When Ag₂Au₃ (I4/mmm) is calculated with DFT-r2SCAN, the permittivity at 633 nm (ε1) is -15 and the permittivity at 633 nm (ε2) is 2.1.
We ran DFT-r2SCAN on TaCoNiGa (F4̄3m) and found that its permittivity at 633 nm (ε1) is 6.1 and its permittivity at 633 nm (ε2) is 16.
When La₂AsSe (R3̄m) is calculated with r²SCAN+rVV10, the permittivity at 633 nm (ε1) is 5.5 and the permittivity at 633 nm (ε2) is 1.2.
When CaYSn₂ (Pmc2₁) is calculated with DFT-r2SCAN, the permittivity at 633 nm (ε1) is 7.9 and the permittivity at 633 nm (ε2) is 15.
When CrFeRh (I4mm) is calculated with DFT-r2SCAN, the permittivity at 633 nm (ε1) is -6.1 and the permittivity at 633 nm (ε2) is 39.
When Lu₂OsAg (Fm3̄m) is calculated with DFT-r2SCAN, the permittivity at 633 nm (ε1) is -4.2 and the permittivity at 633 nm (ε2) is 13.
We ran DFT-r2SCAN on ThPtAs (P3m1) and found that its permittivity at 633 nm (ε1) is 8.1 and its permittivity at 633 nm (ε2) is 20.
We ran DFT-r2SCAN on Rh6Zn5Sn (Cmmm) and found that its permittivity at 633 nm (ε1) is 0.72 and its permittivity at 633 nm (ε2) is 17.
When NbMn4Ru (F-43m) is calculated with DFT-r2SCAN, the permittivity at 633 nm (ε1) is 4.0 and the permittivity at 633 nm (ε2) is 38.
We ran DFT-r2SCAN on Ni₂AuZn₃ (P4/mmm) and found that its permittivity at 633 nm (ε1) is -8.6 and its permittivity at 633 nm (ε2) is 11.
We ran r²SCAN+rVV10 on LaTe (P6₃/mmc) and found that its permittivity at 633 nm (ε1) is 1.6 and its permittivity at 633 nm (ε2) is 4.2.
We ran DFT-r2SCAN on SrY3Al8 (R3m) and found that its permittivity at 633 nm (ε1) is 1.7 and its permittivity at 633 nm (ε2) is 31.
When Sc₃Zr₂ (C2/c) is calculated with DFT-r2SCAN, the permittivity at 633 nm (ε1) is 1.6 and the permittivity at 633 nm (ε2) is 26.
We ran DFT-r2SCAN on YCu₄Si₂ (Cmmm) and found that its permittivity at 633 nm (ε1) is -1.9 and its permittivity at 633 nm (ε2) is 11.
When Ba2Hg3Sn (Cm) is calculated with DFT-r2SCAN, the permittivity at 633 nm (ε1) is -1.7 and the permittivity at 633 nm (ε2) is 21.
We ran DFT-r2SCAN on Mg₃RhPd₂Ga₃ (P6̄2m) and found that its permittivity at 633 nm (ε1) is -9.0 and its permittivity at 633 nm (ε2) is 12.